[rev-vdW-DF2] F absorbed interstitially just under the Al-terminated (001) surface of CuAl₂ (θ phase), F areal density 1.4 nm⁻², energetically preferred site between 2.15 and 5 Å deep: height of F above the clean surface's top atoms = -4.54 Å, distance from F to the nearest Al = 1.80 Å, Bader charge of F = -1.04 e
[rev-vdW-DF2] TS for F penetration into the Ni/Si-terminated NiSi(111) surface, axes b < a < c, 1.3 F atoms/nm², between its most stable site on the surface and that up to 2.15 Å deep (remark: a whole plane shifted sideways, so it may depend on the slab's size; the saddle leads to a state with a displaced host atom): height of F above the clean surface's top atoms = -0.61 Å, distance from F to the nearest Si = 1.99 Å, Bader charge of F = -0.91 e